Simulation summary

the gas-phase protolysis AlH(CH3)2 + HN(CH3)2 → AlH(N(CH3)2)(CH3) + CH4 was studied in transition-state theory with Eckart tunneling on ωB97M-V//ωB97X-D3(BJ) (remark: this method missed its lab check on rates), where its log10(k_∞/cm³ molecule⁻¹ s⁻¹) at 100 °C equals -16.3, its log10(k_∞/cm³ molecule⁻¹ s⁻¹) at 200 °C equals -16.0, its log10(k_∞/cm³ molecule⁻¹ s⁻¹) at 300 °C equals -15.7 and its log10(k_∞/cm³ molecule⁻¹ s⁻¹) at 400 °C equals -15.5. Within RPBE on r²SCAN geometries, Re migration by the vacancy mechanism in RuTi (Pm-3m) (on Ti's site, paired with a vacancy of Ti) (remark: the same calculation in r2SCAN missed its lab check; may not be converged with the cell's size) is found to have a Q at fixed vacancy concentration of 3.14 eV. Within HISS, an O vacancy near the SiO2/4H-SiC(1-100) interface (at a depth of 5.5 Å in amorphous SiO2 from interface 1, 2-fold coordinated by Si) (remark: one site in one model; shallow levels aren't counted) is found to have a q(E_F = E_VBM), 4H-SiC of 2 e and a q(E_F = E_C), 4H-SiC of 0.00 e. Within harmonic transition-state theory on r²SCAN+rVV10//rev-vdW-DF2, the reaction Al(N(CH3)2)2(Cp)* → Al(N(CH3)2)2* + (Cp)* on Al-terminated Ni2Al3(10-11) (remark: the same calculation in rev-vdW-DF2 missed its lab check on barriers) is found to have a common logarithm of the rate constant of the back reaction in s⁻¹ per site, at 300 °C and unit coverages of 5.3 and a log10 of the reactive uptake coefficient per gas-surface collision at T = 300 °C of 0.0.